First-principles data

## polar tetragonal (P4mm) PbZr$_{0.5}$Ti$_{0.5}$O$_{3}$(001) slab between the (001) faces of two short-circuited vanadium electrodes, 17 cation planes thick, ending in PbO, ordered alloy, bcc V strained to fit the film, single domain
RPBE on r2SCAN+rVV10 geometries results
remark: the same calculation in r2SCAN+rVV10 missed its lab check; the electrode is strained by up to 5.3%; an interface reacted; includes any change in the interface's bonding
electron barrier with polarization pointing away from the electrode minus that with it pointing toward the electrode: 0.35 eV

## magnesium oxide, N$_\text{O}$-N$_\text{O}$ associate, charge -1, spin 1/2, about D2h symmetry, nucleus: Mg with 1 N at 2.09 Å and 5 O at 2.12 to 2.14 Å, 2.09 Å from the atom with the most spin, mean of 4 alike
DD-PBE0 on HSE06 geometries results
remark: the isotropic part lacks core polarization
isotropic part of the ²⁵Mg hyperfine tensor: 2.28 MHz
anisotropic ²⁵Mg hyperfine coupling constant b (A∥ = a + 2b): -0.11 MHz

## Be in P63/mmc, in shear on (0001) along [1-100], other stresses relaxed
r2SCAN results
smallest beryllium–beryllium separation at maximum stress between atoms that were neighbours at zero strain: 2.13 Å
longest Be–Be bond length at peak stress (bonds as defined in the unstrained crystal): 2.46 Å

## α-cristobalite SiO$_{2}$(101) slab bearing 4.9 single silanols (≡Si-OH) per square nanometer of surface, band of the Hf-N stretch of NH2 bonded to Hf and N (one mode per cell) at the reacting site after the step O-HfCl3* + N2H4 → O-HfCl2(NHNH2)* + HCl (earlier: HfCl4 binds at O-H and loses Cl as HCl), in-plane cell area of 1.6 nm²
PBEsol results
remark: not checked against measurements; another conformer than in r2SCAN+rVV10; the product may have lower forms; less sure, as it couples to atoms that were held
I$_{IR}$ per cell (E ⊥ surface): 3.7 km/mol

## C on O's site near the interface of amorphous Al2O3 on bixbyite In2O3(001), 6.2 Å into the bixbyite In2O3 from interface 1
HSE06 results
remark: one site in one model; a nearby site is lower; a lower state of another sort isn't counted; includes a wider rearrangement of the stack; an unsure charge correction; this method missed its lab check
ε(+4/+2) above E$_{V}$ of bixbyite In$_{2}$O$_{3}$: 2.38 eV

## adsorbate-free W(110), N atom (bonded to 2 C and Ti) of intact adsorbed Ti(NMe2)4, adsorbed at a surface density of 0.88 × 10¹⁴ per cm²
RPBE ΔSCF on r2SCAN+rVV10 geometries results
remark: its lab check passed, but had no case like this; at best metastable, as a reacted form is lower; the hole is probably overscreened in this small cell; a charge-transfer final state, so the main line may lie higher
E$_{B}$(N 1s) (E$_{F}$ = 0, calibrated to one experimental line): 397.91 eV

## HfO2 in Pca21, Sc on Hf's site next to a vacancy of O, charge +2, spin 1/2, on the O site with 3 Hf at a mean 2.10 Å, about C1 symmetry, nucleus: Hf with 7 O at 2.03 to 2.24 Å, 2.24 Å from the atom with the most spin
PBEsol on HSE06 geometries results
remark: the electron may be partly the host's own; the isotropic part lacks core polarization
isotropic hyperfine coupling constant of ¹⁷⁷Hf: -12.4 MHz
dipolar ¹⁷⁷Hf hyperfine coupling constant T (A∥ = a$_{iso}$ + 2T): -0.34 MHz

## amorphous GeS$_{2}$ network, one N2 molecule, most stable site in a single supercell, center 3.03 Å from the nearest unperturbed host atom, shortest guest–host distance d(N–S) = 3.17 Å, static
r2SCAN+rVV10 results
remark: a learned potential made the glass
highest harmonic frequency from the guest-only partial Hessian: 2480 cm⁻¹
2nd highest harmonic frequency of the guest (host atoms fixed): 150 cm⁻¹
3rd highest harmonic normal-mode frequency of the gas species with the glass network fixed: 130 cm⁻¹
4th highest harmonic normal-mode frequency of the gas species with the glass network fixed: 90 cm⁻¹
5th highest harmonic normal-mode frequency of the gas species with the glass network fixed: 70 cm⁻¹
6th highest harmonic normal-mode frequency of the gas species with the glass network fixed: 70 cm⁻¹